Calculations on Ge1 Mn2 Ni3 (space group R3̄m) with PBEsol+SOC yield an electronic density of states near the Fermi level (within about 0.4 eV) of 0.681 states/eV per atom, a highest spin magnetic moment among all atomic sites of 3.619 μ_B and a largest orbital moment magnitude on any atom of 0.020 μ_B.
Calculations on neutral antisite Al on the Pt sublattice in Al1 Cu1 Pt2 (space group P4/mmm) (32-site supercell) with optB88-vdW yield an electronic density of states near the Fermi level (within about 0.4 eV) of 0.258 states/eV per atom.
With PET-OMat-S+D3(BJ) (machine-learned potential), we obtain for a sheet of indium tribromide (InBr₃) (space group C2/m) (2-layer-thick film) an energy of cleavage of 0.19 J/m^2.
With HISS, we obtain for a sheet of ordered MoS₁.₂₅Se₀.₅Te₀.₂₅ (space group Pm) (1-layer-thick film) (remark: doubtful) an EA of 3.66 eV.
With DFT-PBEsol, we obtain for the (100) surface of Cd5 O1 S4 (space group I4̄m2) (film thickness 6.1 Å) (remark: doubtful: the cells may differ in a second way, such as a distortion that only some of them made, so their differences needn't come from the stated change) a valence band maximum below the vacuum level of 5.59 eV.
With DFT-r2SCAN, we obtain for the (100) surface of In1 Sc2 Zr1 (space group I4̄m2) (film thickness 8.7 Å) a workfunction of 3.52 eV.
Calculations on the (001) surface of ordered GaAs₀.₅Sb₀.₅ (space group P2₁) (film thickness 10.9 Å) with DFT-HSE06 yield a computed VBM–CBM gap of 0.00 eV. Experiment gives bulk GaAs0.5Sb0.5 (alloy, F-43m) a band gap of 0.81 eV.
Calculations on Au on the Ni site in Ni4 W1 (space group C2/m) (site fraction 1/24) with DFT-r2SCAN yield an a-axis length of 8.058 Å, a lattice constant b of 3.542 Å, a unit-cell parameter c of 5.711 Å, an avg. dopant–NN distance (12 neighbors) of 2.608 Å and a relative change in volume per atom of 2.134 %.
With DFT (LDA), we obtain for K2LaReN4 (space group I-4) (remark: doubtful: it includes the strain energy of another functional's geometry) a ΔH_f of -0.81 eV/atom.
Calculations on Mg on the Mn site (site 1 of 2) in Co1 Mn2 O6 Ti1 (space group R3) (site fraction 1/8) with DFT-r2SCAN yield a net μ_spin per cell of 19 μ_B and a highest spin magnetic moment among all atomic sites of 4.329 μ_B.
Calculations on a neutral Pt vacancy defect in O3 Pt1 Sr1 (space group Cmcm) (30-atom supercell, referenced to the pure elements) with PBEsol+D3(BJ)-ATM yield a defect formation enthalpy ΔH_f of 3.87 eV.
With TPSS, we obtain for KRb2Tl3I6 (space group C2/m) (remark: doubtful) a hole conductivity effective mass (directional harmonic mean) of 1.574 mₑ.
With SevenNet-l3i5 (machine-learned potential), we obtain for Co4 Cu1 (space group I4/m) a ΔH_f of 0.07 eV/atom.
Calculations on KNa2NiO2 (space group I4/mmm) with DFT-HSE06 yield a net spin moment of 0.17 μB/atom.
With HSE06+D3, we obtain for a sheet of CdI2-type vanadium dibromide (4-layer-thick film) (remark: not the ground state) an EA of 2.45 eV.
Calculations on Cd on the In site (next to 3 P and 1 Sb) in Al4 In2 P3 Sb3 (space group P3m1) (site fraction 1/8) with DFT-r2SCAN (remark: doubtful: the moment doesn't fit the electron count, so bands are partly filled on this k-mesh) yield a net μ_spin per cell of 0.556 μ_B and a highest spin magnetic moment among all atomic sites of 0.074 μ_B.
Calculations on Mo2AsS2 (space group P-1) with BEEF-vdW yield an electronic density of states near the Fermi level (within about 0.4 eV) of 0.383 states/eV per atom.
With DFT-PBEsol, we obtain for the (110) surface of Cs2 F6 K1 Rh1 (space group Fm3̄m) (film thickness 9.6 Å) a valence band maximum below the vacuum level of 4.47 eV.
Calculations on a neutral Na vacancy defect (7-fold site) in H1 I1 Na2 S1 (space group P2₁/m) (40-atom supercell, referenced to the pure elements) with PET-OMat-S+D3(BJ) (machine-learned potential) yield a defect formation enthalpy ΔH_f of 2.59 eV.
With DFT (LDA), we obtain for Ge on the P site in Ag2 K1 P1 Se4 (space group I4̄2m) (site fraction 1/4) a computed highest occupied to lowest unoccupied eigenvalue gap of 0.000 eV.
With DFT-PBEsol, we obtain for the (110) surface of CsCl-type ScPt (film thickness 9.2 Å) a computed VBM–CBM gap of 0.00 eV. Measurements on bulk ScPt (CsCl type, Pm-3m) find a band gap of 0 eV (a metal, no gap).
Calculations on a (10-10) film of Ru1 Si1 Zn2 (≈10-Å-thick layer with the outermost Ru substituted by Co, indices in the ordered crystal's lattice basis) with DFT-HSE06 yield a workfunction of 4.26 eV.
Calculations on Hf on the In site in ordered In₀.₅Ga₀.₅BP₂ (space group Amm2) (site fraction 1/4) with DFT-PBEsol yield a ΔE_sub of -0.50 eV.
With DFT-PBEsol, we obtain for the (100) surface of Mn1 Pt2 Zr1 (space group I4̄m2) (film thickness 7.8 Å) an avg. NN distance r_NN of 2.703 Å, a slab thickness d between the centres of the outermost atoms of 5.798 Å and a min. internuclear distance of 2.695 Å.
Calculations on a neutral S-on-Mo antisite (next to 1 S, 1 Se and 4 Te) in Mo2SSeTe2 (space group Pm) (36-atom cell) with DFT-HSE06 yield a computed highest occupied to lowest unoccupied eigenvalue gap of 0.446 eV, a net μ_spin per cell of 0.000 μ_B and a highest spin magnetic moment among all atomic sites of 0.279 μ_B.
Calculations on the (001) surface of Mo8 Ta2 W1 (space group C2/m) (film thickness 13.6 Å) with DFT-HSE06 yield a computed VBM–CBM gap of 0.00 eV.
With DFT-r2SCAN, we obtain for Hf substituting for Sc (next to 12 Al, 3 La and 1 Sc) in LaSc3Al8 (space group Cm) (1 in 9) an a-axis length of 9.406 Å, a lattice constant b of 5.434 Å, a unit-cell parameter c of 9.497 Å, an avg. dopant–NN distance (16 neighbors) of 3.240 Å and a relative change in volume per atom of -0.498 %.
With DFT-HSE06, we obtain for I on the Te site (site 1 of 2) in Cd1 Cu2 Ge1 S1 Te3 (space group Cm) (site fraction 1/12) (remark: doubtful: it includes the strain energy of another functional's geometry) a ΔE_sub of 0.73 eV.
Calculations on Sn substituting for Sc (site 2 of 2) in cubic Sc2O3 (space group Ia-3) (1 in 16) with r2SCAN+rVV10 yield a net μ_spin per cell of 1 μ_B and a highest spin magnetic moment among all atomic sites of 0.216 μ_B.
Calculations on As on the Ge site (next to 2 Ge and 2 Si) in Ge4 Si5 Sn3 (space group Pm) (site fraction 1/8) with DFT (LDA) (remark: doubtful: it includes the strain energy of another functional's geometry) yield a ΔE_sub of 0.39 eV.
Calculations on Ba on the La site (6-fold site) in La4 O12 Ti3 (space group R3̄) (site fraction 1/12) with DFT-r2SCAN yield an a-axis length of 5.576 Å, a unit-cell parameter c of 26.38 Å and a relative change in volume per atom of 1.127 %.
Calculations on the (112̄0) surface of strontium zincate (SrZnO₂) (space group R3̄m) (film thickness 3.8 Å) with DFT-HSE06 yield an EA of 1.94 eV.